DFT results

With DD-RSH-CAM, we obtain for Pb on Al's site in wurtzite AlN [P63mc] a distance from the Pb atom to its nearest neighbour, N (charge +1) of 2.09 Å, a displacement of the Pb atom from the lattice site (charge +1) of 0.01 Å, a distance from the Pb atom to its nearest neighbour, N (charge 0) of 2.20 Å, a displacement of the Pb atom from the lattice site (charge 0) of 0.05 Å, a distance from the Pb atom to its nearest neighbour, N (charge -1) of 2.25 Å and a displacement of the Pb atom from the lattice site (charge -1) of 0.13 Å.
Calculations on silicon-site lead in α-trisilicon tetranitride (Wyckoff position 6c, coordinated by 4 N at an average distance of 1.74 Å) with DFT (r2SCAN) yield a distance from the Pb atom to its nearest neighbour, N (charge 0) of 2.00 Å, a displacement of the Pb atom from the lattice site (charge 0) of 0.14 Å, a distance from the Pb atom to its nearest neighbour, N (charge -2) of 2.25 Å and a displacement of the Pb atom from the lattice site (charge -2) of 1.98 Å.
Calculations on indium-site lead in monoclinic ordered In0.125Al0.875N [No. 8] (atomically ordered alloy) with DD-RSH-CAM yield a distance from the Pb atom to its nearest neighbour, N (charge +1) of 2.08 Å, a displacement of the Pb atom from the lattice site (charge +1) of 0.01 Å, a distance from the Pb atom to its nearest neighbour, N (charge 0) of 2.17 Å, a displacement of the Pb atom from the lattice site (charge 0) of 0.07 Å, a distance from the Pb atom to its nearest neighbour, N (charge -1) of 2.22 Å and a displacement of the Pb atom from the lattice site (charge -1) of 0.14 Å.